{"formula": "bare Mo(110) surface", "case": "reaction triazole → C2H3N3* (with its ring open; triazole = 1,2,4-triazole), 1.12 nm² surface unit cell, gas-phase pressure of 10 Pa", "xc": "transition-state theory on optB88-vdW//r2SCAN+rVV10", "remark": "r2SCAN+rVV10 missed its lab check on sticking probabilities", "Arrhenius parameter Ea for the rate constant from the adsorbed state at 250 °C [eV]": 0.22, "log10 of the rate constant from the adsorbed state in s⁻¹ at 250 °C": 11.1, "log10 of the back-reaction rate constant in s⁻¹ at 250 °C": -8.4, "lg of the reactive collision probability at the surface at 250 °C": 0.0}
{"formula": "N2H4 adsorption on chlorinated monoclinic HfO2(-111) bearing 2.3 μ1-Cl and 6.9 μ2-Cl per nm²", "case": "molecular adsorption, coverage 0.76 nm⁻²", "xc": "HSE06-D3//r2SCAN+rVV10", "remark": "not checked against measurements", "adsorption energy E_ads (negative = exothermic) [eV]": -0.72}
{"formula": "bare W(110) surface", "case": "reaction Mo(CO)6 → Mo(CO)6* (between the inhibitors) at a full inhibitor layer of butyl(dimethylamino)dimethylsilane (bound by SiMe2(nBu)(NMe2) → SiC8H20N* + ½ H2; 2.0 per nm²), 1.48 nm² surface unit cell, gas-phase pressure of 10 Pa", "xc": "transition-state theory on r2SCAN+rVV10", "remark": "not checked against measurements; from a constrained structure, not a true saddle; the inhibitors move aside, over an unknown barrier; the top may be a constrained point on the way into the layer; with estimated vibrations", "Arrhenius parameter Ea for the rate constant from the adsorbed state at 250 °C [eV]": 1.54, "lg(A/s⁻¹) for the forward reaction of the adsorbed reactant, T = 250 °C": 10.4, "log10 of the rate constant from the adsorbed state in s⁻¹ at 250 °C": -4.5, "log10 of the back-reaction rate constant in s⁻¹ at 250 °C": -32.2, "lg of the reactive collision probability at the surface at 250 °C": -16.5}
{"formula": "the gas-phase dissociative electron attachment e⁻ + SiH2Me2 → SiH2Me⁻ + CH3", "xc": "PBE0-D3(BJ)//ωB97X-D3(BJ)", "remark": "not checked against measurements", "thermodynamic energy threshold E_thr at 0 K [eV]": 2.68}
{"formula": "S at the Rh(111)/β-Si3N4(0001) coincidence interface", "case": "Γ = 1/1.56 atoms/nm², 25:3 interface supercell, twisted by 30°, Si3N4 lattice strained 2% and 2%", "xc": "RPBE", "remark": "not checked against measurements; an idealized interface, with no sites tried inside the Si3N4", "solute segregation energy to the lowest-energy site from a substitutional site in bulk Rh (negative if bound) [eV]": -1.86}
{"formula": "reaction Co(iPr-amd)2(g) + 9 H2(g) → Co(s) + 4 HCN(g) + 12 CH4(g)", "case": "iPr-amd: N,N'-diisopropylacetamidinate", "xc": "ωB97M-V with measured sublimation enthalpies", "remark": "this method missed its lab check", "ΔHr at 298 K [eV]": -2.57}
{"formula": "overlayer of OH species on the ScSi(010) slab terminated by both Sc and Si atoms (bulk axes c < a < b)", "case": "lateral cell area: 1.16 nm²", "xc": "optB88-vdW//rev-vdW-DF2", "remark": "not checked against measurements", "adsorbate formation energy averaged over the layer, 0.9 nm⁻², with chemical potentials set by H2O(g) and H2(g) [eV]": -1.93, "adsorbate formation energy averaged over the layer, 3.4 nm⁻², with chemical potentials set by H2O(g) and H2(g) [eV]": -1.98}
{"formula": "HCOOH-based thermal ALD of ruthenium from [Ru(η⁶-p-cymene)(η⁴-1,3-cyclohexadiene)] on Ru(0001)", "case": "doses: 10 Pa for 2 s then 100 Pa for 10 s, with 5 s purges, chd: 1,3-cyclohexadiene, cymene: p-cymene", "xc": "a mean-field microkinetic model on optB88-vdW//rev-vdW-DF2 (worse than guessing on published processes)", "remark": "this model missed its lab check; the model has no sink for the precursor's carbon, so any that stays limits growth; no growth of Ru, with solid C favoured; that may be false, as this functional puts deposition too far uphill; not yet steady", "net growth per cycle (GPC) of Ru at 100 °C [atoms/nm²]": 0.061}
{"formula": "a-InGaZnO4 at a low density of 4.75 g/cm³", "case": "O atom (neighbours Zn at 1.99 Å (which has 3 O), Zn at 2.05 Å (3 O), In at 2.16 Å (5 O), In at 2.17 Å (5 O); 2.8 Å from the defect) at an O vacancy (charge 0; the missing O was bonded to 1 In and 3 Zn; nearest metals Zn at 1.6 Å, In at 1.6 Å, Zn at 2.3 Å, Zn at 3.0 Å and Zn at 3.1 Å), broadening of 1 eV, energy axis shifted so the ZnO peak matches experiment", "xc": "r2SCAN with a full core hole", "remark": "such values missed their lab check; a learned potential made the glass; includes a lasting rearrangement of the glass", "photon energy at which the O K-edge absorption cross section first reaches 0.25 Mb [eV]": 531.86, "spectral centroid Ec of the oxygen K-edge absorption in the range 528 to 548 eV [eV]": 538.35, "position of the 1st of 3 absorption peaks at the O K edge [eV]": 533.1, "E_peak (O K-edge XAS, 2nd of 3 peaks) [eV]": 536.1, "energy of the 3rd of 3 absorption maxima at the oxygen K edge [eV]": 540.1}
{"formula": "F2 adsorbed on fluorinated β-Ga2O3(010), with 2.9 terminal F and 8.7 bridging F per nm²", "case": "coverage 0.73 per nm², intact", "xc": "r2SCAN+rVV10", "remark": "not checked against measurements; the surface is metastable, as it has a lower form; at best metastable, as a reacted form is lower in r2SCAN+rVV10", "adsorption energy E_ads (negative = exothermic) [eV]": -0.38}
{"formula": "SiO2 on Si0.75Ge0.25(110) strained to Si", "case": "Si atom (bonded to 1 Si at 2.33 Å and 3 Ge at 2.38 Å; 8.7 Å into the Si0.75Ge0.25 from the interface) in a stack", "xc": "PBEsol ΔSCF on HSE06 geometries", "remark": "atoms' shifts narrowly missed their lab check; one small model of the interface; the frozen core made Si's shifts 12% too large in test molecules", "Si 2p XPS peak shift toward higher binding energy from the average position inside the Si0.75Ge0.25 [eV]": 0.02, "initial-state contribution to the Si 2p core-level shift relative to the mean line inside the Si0.75Ge0.25 [eV]": 0.07, "final-state part of the Si 2p CLS (vs. Si0.75Ge0.25 interior mean) [eV]": -0.05}
{"formula": "amorphous Al2O3 surface with an OH density of 7.2 nm⁻²", "case": "reaction MeSH → SMe* + H* (by S-H scission; MeSH = methanethiol), 1.11 nm² surface unit cell, gas-phase pressure of 10 Pa", "xc": "transition-state theory on optB88-vdW//r2SCAN+rVV10", "remark": "r2SCAN+rVV10 missed its lab check on sticking probabilities; one patch of a glass that a learned potential made; the slab has a lower form; with estimated vibrations", "log10 of the rate constant from the adsorbed state in s⁻¹ at 250 °C": 5.7}
{"formula": "non-crystalline silicon oxycarbide containing 9 atom % C but no H (simulation cell Si42C10O64)", "case": "one triplet O2 molecule, bottleneck of one simulation box, ring composition Si10C1O9, nearest atom of the unperturbed glass 2.35 Å from the center, minimum guest–host separation r(O···O) = 2.49 Å", "xc": "transition-state theory on r2SCAN+rVV10", "remark": "not checked against measurements; the glass is a bond-switching model; the search can miss sites where the gas takes an electron or reacts; uncertain by an order of magnitude or more; a real film may be far more permeable", "log_10 of the 25 °C dilute-gas permeability through that cell, expressed in mol s⁻¹ m⁻¹ Pa⁻¹": -21.1, "log_10 of the 200 °C dilute-gas permeability through that cell, expressed in mol s⁻¹ m⁻¹ Pa⁻¹": -18.9, "log_10 of the 400 °C dilute-gas permeability through that cell, expressed in mol s⁻¹ m⁻¹ Pa⁻¹": -17.7, "log_10 of the 900 °C dilute-gas permeability through that cell, expressed in mol s⁻¹ m⁻¹ Pa⁻¹": -16.3}
{"formula": "rutile-structured TiO2 with 2 scandium substituted for titanium and 1 missing oxygen atom per 8 formula units", "case": "most stable configuration found, (101)-oriented film coherently strained on MoO2, P1 symmetry, axes of the ideal rutile cell, monodomain, 0 K, fixed strain", "xc": "LDA", "remark": "the same calculation in r2SCAN+rVV10 missed its lab check; r2SCAN+rVV10 missed a lab check of how strain shifts anatase's soft mode; undoped rutile TiO2 comes out much too soft", "polarisation response to a 1 MV/cm field normal to the film, in the more polarisable sense [μC/cm²]": 3.14, "stored energy density U (E = 1 MV/cm, out of plane, softer polarity) [J/cm³]": 1.56}
{"formula": "the reaction Al(N(CH3)2)* + H* → Al* + HN(CH3)2* on Al/Ir-terminated IrAl(110)", "xc": "RPBE//rev-vdW-DF2", "remark": "the saddle has no imaginary mode on a rigid slab; the saddle is only one stage's, and another may be higher; DFT didn't follow the whole path", "reaction barrier referenced to the separately adsorbed reactants [eV]": 1.55}
{"formula": "CH2N adsorbed on the Mo/N-terminated (001) surface of β-Mo2N", "xc": "rev-vdW-DF2", "net Bader charge of the adsorbate [e]": -1.03, "work function change upon adsorption at one adsorbate per 1.08 nm² [eV]": -0.07, "highest adsorbate normal-mode frequency (harmonic approximation) [cm^-1]": 3039}